Calculated properties

- TiSnO4 (I4_1md, no. 109): r²SCAN-L mixing enthalpy with respect to P42/mnm TiO2 and P42/mnm SnO2 41.27 meV/atom